First-principles data

We ran hybrid DFT (HSE06) on amorphous aluminum yttrium silicon scandium oxide (Y/(Al+Y+Si+Sc) = 0.26, Si/(Al+Y+Si+Sc) = 0.185, Sc/(Al+Y+Si+Sc) = 0.15) (remark: a learned potential made the glass) and found that its calculated electronic band gap taking tail states into account is 5.45 eV.

We ran hybrid DFT (HSE06) on amorphous Si70Mg30 oxide (remark: a learned potential made the glass) and found that its calculated electronic band gap taking tail states into account is 5.50 eV.

We ran DFT (r2SCAN) on amorphous silicon lanthanum oxide (La/(Si+La) = 0.44) (remark: a learned potential made the glass) and found that its calculated electronic band gap taking tail states into account is 4.55 eV.

When amorphous magnesium aluminum tantalum oxide (Al/(Mg+Al+Ta) = 0.35, Ta/(Mg+Al+Ta) = 0.24) is calculated with hybrid DFT (HSE06) (remark: a learned potential made the glass), the calculated electronic band gap taking tail states into account is 4.91 eV.

When amorphous aluminum yttrium silicon tantalum oxide (Y/(Al+Y+Si+Ta) = 0.36, Si/(Al+Y+Si+Ta) = 0.135, Ta/(Al+Y+Si+Ta) = 0.1) is calculated with hybrid DFT (HSE06) (remark: a learned potential made the glass), the calculated electronic band gap taking tail states into account is 5.42 eV.

When amorphous lanthanum silicon oxide (Si/(La+Si) = 0.39) is calculated with DFT (r2SCAN) (remark: a learned potential made the glass), the calculated electronic band gap taking tail states into account is 4.28 eV.

When amorphous tantalum silicon lanthanum oxide (Si/(Ta+Si+La) = 0.35, La/(Ta+Si+La) = 0.2) is calculated with hybrid DFT (HSE06) (remark: a learned potential made the glass), the calculated electronic band gap taking tail states into account is 4.95 eV.

When amorphous Sr45Al40.5Y8Si6.5 oxide is calculated with hybrid DFT (HSE06) (remark: a learned potential made the glass), the calculated electronic band gap taking tail states into account is 4.72 eV.

We ran hybrid DFT (HSE06) on amorphous silicon aluminum lanthanum oxide (Al/(Si+Al+La) = 0.405, La/(Si+Al+La) = 0.17) (remark: a learned potential made the glass) and found that its calculated electronic band gap taking tail states into account is 5.40 eV.

When amorphous aluminum lanthanum tantalum silicon oxide (La/(Al+La+Ta+Si) = 0.2, Ta/(Al+La+Ta+Si) = 0.18, Si/(Al+La+Ta+Si) = 0.06) is calculated with DFT (r2SCAN) (remark: a learned potential made the glass), the calculated electronic band gap taking tail states into account is 4.18 eV.

When a-SiTaLaON (15.7 at.% Si, 15.7 at.% Ta, 3.5 at.% La, 42.9 at.% O and 22.1 at.% N) is calculated with hybrid DFT (HSE06) (remark: a learned potential made the glass), the calculated electronic band gap taking tail states into account is 3.49 eV.

When amorphous magnesium silicon aluminum oxide (Si/(Mg+Si+Al) = 0.35, Al/(Mg+Si+Al) = 0.29) is calculated with hybrid DFT (HSE06) (remark: a learned potential made the glass), the calculated electronic band gap taking tail states into account is 5.35 eV.

We ran hybrid DFT (HSE06) on amorphous aluminum lanthanum silicon tantalum oxide (La/(Al+La+Si+Ta) = 0.26, Si/(Al+La+Si+Ta) = 0.185, Ta/(Al+La+Si+Ta) = 0.15) (remark: a learned potential made the glass) and found that its calculated electronic band gap taking tail states into account is 5.55 eV.

When amorphous silicon aluminum lanthanum oxide (Al/(Si+Al+La) = 0.35, La/(Si+Al+La) = 0.2) is calculated with hybrid DFT (HSE06) (remark: a learned potential made the glass), the calculated electronic band gap taking tail states into account is 5.68 eV.

We ran hybrid DFT (HSE06) on a-SiYAlON (14.6 at.% Si, 14.2 at.% Y, 10.7 at.% Al, 48.4 at.% O and 12.1 at.% N) (remark: a learned potential made the glass) and found that its calculated electronic band gap taking tail states into account is 4.45 eV.

We ran hybrid DFT (HSE06) on a-SiLaAlON (16.4 at.% Si, 14.1 at.% La, 8.6 at.% Al, 48.7 at.% O and 12.2 at.% N) (remark: a learned potential made the glass) and found that its calculated electronic band gap taking tail states into account is 4.58 eV.

We ran hybrid DFT (HSE06) on amorphous silicon aluminum titanium oxide (Al/(Si+Al+Ti) = 0.405, Ti/(Si+Al+Ti) = 0.06) (remark: a learned potential made the glass) and found that its calculated electronic band gap taking tail states into account is 4.34 eV.

When a-MgSiON (29.3 at.% Mg, 16.5 at.% Si, 37.9 at.% O and 16.3 at.% N) is calculated with hybrid DFT (HSE06) (remark: a learned potential made the glass), the calculated electronic band gap taking tail states into account is 3.73 eV.

We ran hybrid DFT (HSE06) on amorphous silicon aluminum oxide (Al/(Si+Al) = 0.05) (remark: a learned potential made the glass) and found that its calculated electronic band gap taking tail states into account is 6.45 eV.

When amorphous La50Si43Ta7 oxynitride with 40% N is calculated with hybrid DFT (HSE06) (remark: a learned potential made the glass), the calculated electronic band gap taking tail states into account is 3.66 eV.

When amorphous silicon aluminum lanthanum strontium oxide (Al/(Si+Al+La+Sr) = 0.24, La/(Si+Al+La+Sr) = 0.22, Sr/(Si+Al+La+Sr) = 0.05) is calculated with hybrid DFT (HSE06) (remark: a learned potential made the glass), the calculated electronic band gap taking tail states into account is 5.72 eV.